Calculated properties

With r2SCAN, we obtain for glassy Zr0.7La0.3O1.35N0.34 (remark: a learned potential made the glass) a total dielectric constant (electronic + ionic) of 26.4.
Calculations on glassy HfO2-Ta2O5-ZrO2 (molar ratio 66.2:27.4:6.4) with r2SCAN with HSE06's shift (remark: a learned potential made the glass) yield a calculated Tauc gap of 4.88 eV and a n at 633 nm of 2.125.
Calculations on glassy HfO2-Lu2O3-ZrO2-Ta2O5 (molar ratio 51.3:19.2:20.5:9) with r2SCAN+rVV10 (remark: a learned potential made the glass) yield a mass density of 8.549 g/cc, a Young's modulus of elasticity of 126 GPa, an avg. CN of cations of 6.25, an average bond length of 2.129 Å and a formation energy of -3.63 eV/atom.
Calculations on amorphous Si39Ge21Se40 with r2SCAN+rVV10 (remark: a learned potential made the glass) yield a mass density of 3.710 g/cc, a Young's modulus of elasticity of 41.6 GPa, an average coordination number Z of 3.17, an average bond length of 2.373 Å and a formation energy of -0.114 eV/atom.